DFT results

compound & symmetry & case & functional & peak thermoelectric power factor per relaxation time at 300 K [×10¹⁰ W/(m K² s)] & peak thermoelectric power factor per relaxation time at 600 K [×10¹⁰ W/(m K² s)] & peak thermoelectric power factor per relaxation time at 900 K [×10¹⁰ W/(m K² s)] \\
\hline
TlBS2 & R-3m & electrons & r2SCAN with spin–orbit coupling & 8.9 & 13 & 13 \\